Simulation summary

With SevenNet-l3i5 (machine-learned potential), we obtain for Mg4Zn3O7 (space group No. 166) a shear modulus (Hill average) of 78.41 GPa, a Young's modulus (Hill average) of 201.3 GPa, an elastic constant C11 of 273.0 GPa, an elastic constant C12 of 99.07 GPa, an elastic constant C13 of 90.90 GPa and an elastic constant C33 of 286.7 GPa.
Calculations on graphite (C) (space group P63/mmc) with GFN1-xTB (tight binding) yield a shear modulus (Hill average) of 110.4 GPa, a Young's modulus (Hill average) of 275.2 GPa, an energy relative to the diamond structure of 212.6 meV/atom and a Poisson's ratio (Hill average) of 0.246. Experiment gives C (P63/mmc) a shear modulus of 9.7 GPa (graphite, polycrystal, 298 K, isotropic graphite, extrapolated to zero porosity), a Young's modulus of 1000 GPa (graphite, single crystal, whisker, tensile along whisker axis) and a Poisson's ratio of 0.31 (graphite, polycrystal, 298 K, isotropic graphite, extrapolated to zero porosity).